Simulation summary

Within GGA-PBE, a (100) slab of tetragonal zirconium orthosilicate (ZrSiO4) (I-4m2, #119) (7.5 Å slab) is found to have a mean nearest-neighbor separation of 1.810 Å, a distance between the top and bottom atomic planes of the slab of 6.288 Å and a separation of the closest pair of atoms of 1.644 Å.

Within GGA-PBEsol, the (010) surface of Ga5P2As2Sb (Cm) (4.0 Å film) is found to have a mean nearest-neighbor separation of 2.353 Å, a distance between the top and bottom atomic planes of the slab of 3.139 Å and a separation of the closest pair of atoms of 2.290 Å.

Within GGA-PBE, a (001) slab of cubic zirconium mononitride (6.9 Å slab) is found to have a mean nearest-neighbor separation of 2.233 Å, a distance between the top and bottom atomic planes of the slab of 4.741 Å and a separation of the closest pair of atoms of 2.161 Å.

Within GGA-PBE, a (001) slab of rock salt scandium mononitride (11.3 Å slab) is found to have a mean nearest-neighbor separation of 2.205 Å, a distance between the top and bottom atomic planes of the slab of 8.921 Å and a separation of the closest pair of atoms of 2.182 Å.

A (010) slab of orthorhombic Pt3Au2Ag (Amm2, #38) (5.5 Å slab) was studied in GGA-PBEsol, where its mean nearest-neighbor separation equals 2.646 Å, its distance between the top and bottom atomic planes of the slab equals 6.386 Å and its separation of the closest pair of atoms equals 2.549 Å.

An ultrathin sheet of orthorhombic lead(II) bromide (PbBr2) (Cmce, #64) (thickness 1 layer) was studied in rev-vdW-DF2, where its mean nearest-neighbor separation equals 3.057 Å, its out-of-plane distance between the outermost atoms equals 3.418 Å and its cell parameter a equals 4.390 Å.

Within GGA-PBEsol, a (001) slab of monoclinic TiGeSi (P2/c, #13) (6.5 Å slab) is found to have a mean nearest-neighbor separation of 2.543 Å, a distance between the top and bottom atomic planes of the slab of 4.783 Å and a separation of the closest pair of atoms of 2.450 Å.

A (010) slab of orthorhombic In2GaSb2As (Imm2, #44) (13.3 Å slab) was studied in GGA-PBEsol, where its mean nearest-neighbor separation equals 2.620 Å, its distance between the top and bottom atomic planes of the slab equals 11.44 Å and its separation of the closest pair of atoms equals 2.562 Å.